Calculated properties

r2SCAN meta-GGA gives Th2SnO5 (space group P21/m) an average surface energy γ_avg of the Wulff particle of 0.55 J m⁻², a proportion of the equilibrium particle surface occupied by the dominant facet type of 55 %, a flatness of the equilibrium crystal habit of 2.24, a crystal elongation from the Wulff construction of 1.1, a sphericity of the equilibrium crystal shape of 0.76 and a nanoparticle formation energy (size 5 nm) of -3.369 eV per atom.
r2SCAN meta-GGA predicts that LiSbTeO6 (space group P-31c) (face: (0 0 1)) has an average surface energy γ_avg of the Wulff particle of 0.49 J m⁻², a proportion of the equilibrium particle surface occupied by the dominant facet type of 64 %, a flatness of the equilibrium crystal habit of 5.15, a crystal elongation from the Wulff construction of 1, a sphericity of the equilibrium crystal shape of 0.63 and a nanoparticle formation energy (size 5 nm) of -1.376 eV per atom.
r2SCAN+rVV10 gives Cs9Sc20S32 (space group P-3m1) an average surface energy γ_avg of the Wulff particle of 0.32 J m⁻², a proportion of the equilibrium particle surface occupied by the dominant facet type of 57 %, a flatness of the equilibrium crystal habit of 3.23, a crystal elongation from the Wulff construction of 1, a sphericity of the equilibrium crystal shape of 0.70 and a nanoparticle formation energy (size 5 nm) of -1.982 eV per atom.
r2SCAN meta-GGA gives Mo2Ga2C (space group P63/mmc) an average surface energy γ_avg of the Wulff particle of 1.76 J m⁻², a proportion of the equilibrium particle surface occupied by the dominant facet type of 46 %, a flatness of the equilibrium crystal habit of 1, a crystal elongation from the Wulff construction of 1.22, a sphericity of the equilibrium crystal shape of 0.93 and a nanoparticle formation energy (size 5 nm) of 0.054 eV per atom.
r2SCAN+rVV10 predicts that NaLiLa6Co4Zn2B4 (space group P4mm) has an average surface energy γ_avg of the Wulff particle of 0.84 J m⁻², a proportion of the equilibrium particle surface occupied by the dominant facet type of 55 %, a flatness of the equilibrium crystal habit of 2.67, a crystal elongation from the Wulff construction of 1, a sphericity of the equilibrium crystal shape of 0.78 and a nanoparticle formation energy (size 5 nm) of -0.143 eV per atom.
r2SCAN+rVV10 gives CsAsS3 (space group Immm) an average surface energy γ_avg of the Wulff particle of 0.16 J m⁻², a proportion of the equilibrium particle surface occupied by the dominant facet type of 49 %, a flatness of the equilibrium crystal habit of 1.29, a crystal elongation from the Wulff construction of 1.15, a sphericity of the equilibrium crystal shape of 0.84 and a nanoparticle formation energy (size 5 nm) of -0.581 eV per atom.
r2SCAN meta-GGA gives SrPtO3 (space group Pbca) an average surface energy γ_avg of the Wulff particle of 0.78 J m⁻², a proportion of the equilibrium particle surface occupied by the dominant facet type of 48 %, a flatness of the equilibrium crystal habit of 1.11, a crystal elongation from the Wulff construction of 3.23, a sphericity of the equilibrium crystal shape of 0.78 and a nanoparticle formation energy (size 5 nm) of -1.604 eV per atom.
r2SCAN meta-GGA gives Ac2NiPdIn (space group Amm2) an average surface energy γ_avg of the Wulff particle of 0.86 J m⁻², a proportion of the equilibrium particle surface occupied by the dominant facet type of 35 %, a flatness of the equilibrium crystal habit of 1.01, a crystal elongation from the Wulff construction of 1.09, a sphericity of the equilibrium crystal shape of 0.94 and a nanoparticle formation energy (size 5 nm) of -0.410 eV per atom.
r2SCAN meta-GGA gives Zr11TiGe2N4Te2 (space group Pmm2) an average surface energy γ_avg of the Wulff particle of 1.38 J m⁻², a proportion of the equilibrium particle surface occupied by the dominant facet type of 31 %, a flatness of the equilibrium crystal habit of 1.6, a crystal elongation from the Wulff construction of 1.23, a sphericity of the equilibrium crystal shape of 0.89 and a nanoparticle formation energy (size 5 nm) of -1.040 eV per atom.
r2SCAN meta-GGA predicts that AgPtF6 (space group P-1) has an average surface energy γ_avg of the Wulff particle of 0.25 J m⁻², a proportion of the equilibrium particle surface occupied by the dominant facet type of 36 %, a flatness of the equilibrium crystal habit of 1.34, a crystal elongation from the Wulff construction of 1.16, a sphericity of the equilibrium crystal shape of 0.82 and a nanoparticle formation energy (size 5 nm) of -1.442 eV per atom.
r2SCAN meta-GGA predicts that Ca2Pt(OH)2S2 (space group C2/m) has an average surface energy γ_avg of the Wulff particle of 0.45 J m⁻², a proportion of the equilibrium particle surface occupied by the dominant facet type of 40 %, a flatness of the equilibrium crystal habit of 1.34, a crystal elongation from the Wulff construction of 1.8, a sphericity of the equilibrium crystal shape of 0.82 and a nanoparticle formation energy (size 5 nm) of -1.657 eV per atom.
r2SCAN meta-GGA gives Mn4Al5Pb (space group P4/nmm) an average surface energy γ_avg of the Wulff particle of 0.48 J m⁻², a proportion of the equilibrium particle surface occupied by the dominant facet type of 76 %, a flatness of the equilibrium crystal habit of 6.27, a crystal elongation from the Wulff construction of 1, a sphericity of the equilibrium crystal shape of 0.56 and a nanoparticle formation energy (size 5 nm) of -0.118 eV per atom.